[optPBE-vdW] monoclinic Ga2SSe2 (010) (Cm, monoclinic), film thickness 9.4 Å: EA = 4.10 eV
[r2SCAN] monoclinic SnHfSe3 (P2_1/m, monoclinic), ultrathin sheet, 1L nanosheet: EA = 4.75 eV
[r2SCAN] CaCl2 (calcium chloride), film, in (101) orientation,, thickness: approx. 14 Å: EA = 1.81 eV
[r2SCAN] rhombohedral LiTbSe2 (11-20) (R-3m, rhombohedral), film thickness 6.0 Å: EA = 4.00 eV
[HSEsol] Zn2GaPN4 (I-4), (100) surface, 6.7 Å film (remark: doubtful: the cell's symmetry or starting geometry may have kept it from a lower structure): EA = 5.55 eV
[r2SCAN+D3(BJ)] monoclinic Ti2Pt3S5Se5 (Cm, monoclinic), ultrathin sheet, 2-layer stack (remark: doubtful): EA = 5.63 eV
[PBEsol] orthorhombic Rb2PtAs2 (100) (Cmcm, orthorhombic), film thickness 13.2 Å: EA = 2.03 eV
[HSE06+D3(BJ)] WMo4Se10 (Cm), sheet, 2 layers (remark: doubtful): EA = 3.82 eV
[vdW-DF-C09] tetragonal PdTl2Br2Cl4 (100) (I4/mmm, tetragonal), film thickness 6.9 Å: EA = 6.08 eV
[r2SCAN] celestine (strontium sulfate), (001) facet, film thickness 10.3 Å: EA = 1.22 eV
[PBEsol] orthorhombic ordered In0.6Al0.4Sb (100) (Imm2, orthorhombic), film thickness 6.8 Å: EA = 4.66 eV
[LDA] CdSbO2F (P21/m), sheet, 1 layer: EA = 3.97 eV
[r2SCAN+rVV10] orthorhombic BaMgS2 (001) (Pnma, orthorhombic), film thickness 13.8 Å (remark: doubtful: the cell's symmetry or starting geometry may have kept it from a lower structure): EA = 3.27 eV
[r2SCAN] trigonal MoAlN2 (11-20) (P3m1, trigonal), film thickness 6.0 Å: EA = 3.42 eV
[HSEsol] Ra2Sn (Fm-3m), (111) surface, 4.9 Å film: EA = 2.16 eV
[HSE06] In3Al2P4As (Imm2), (010) surface, 4.1 Å film: EA = 3.41 eV
[PBEsol] orthorhombic CdHg4STe4 (100) (Imm2, orthorhombic), film thickness 6.8 Å: EA = 4.14 eV
[HSE06] orthorhombic KP (potassium monophosphide) (P2_12_12_1, orthorhombic), (100) facet, film thickness 15.0 Å: EA = 2.48 eV
[LDA] triclinic GaSe2 (P-1, triclinic), ultrathin sheet, 2-layer stack: EA = 4.39 eV
[HISS] orthorhombic Rb2PdN2O4Cl2 (001) (Cmce, orthorhombic), film thickness 11.6 Å: EA = 3.30 eV
[HISS] MgMn2O8, sheet: EA = 6.48 eV
[HSE06] Li2TlCl3, (010) film, about 8 Å thick (on the ordered crystal's own axes), with Rb for the outermost Tl: EA = 1.35 eV
[HSE12] In2Ga4Te5Se, As(Te) (site 3 of 5) in a sheet, 1 out of 15 (remark: doubtful): EA = 5.39 eV
[HSE06] orthorhombic GaTaO4 (gallium tantalate) (Pnc2, orthorhombic), (010) facet, film thickness 11.6 Å: EA = 4.15 eV
[MGGAC] AuSbS2 (P-1), (010) surface, 11.6 Å film: EA = 4.52 eV
[PBEsol] tetragonal ordered Mg0.5Hg0.5Te (110) (I-42d, tetragonal), film thickness 13.7 Å: EA = 4.09 eV
[HSE06] hexagonal Ge5Si (10-11) (P-62m, hexagonal), 8.8 Å slab, dangling bonds saturated with H: EA = 3.02 eV
[HISS] monoclinic RbAgS3 (001) (C2/c, monoclinic), film thickness 10.5 Å: EA = 2.38 eV
[mBEEF] SrRuOsO6 (P312), (11-20) surface, 10.5 Å film (remark: doubtful): EA = 4.76 eV
[HSEsol] Mg2AgAlSe4 (I-42m), (100) surface, 14.9 Å film: EA = 4.63 eV
[r2SCAN+D3(BJ)] trigonal Cs2Y2S3Te (11-20) (P3m1, trigonal), film thickness 10.3 Å: EA = 1.79 eV
[TASK] gamma′-GaSe (R-3m), sheet, 1 layer: EA = 2.90 eV; vs experiment: GaSe (phase not stated): electron affinity 3.35 eV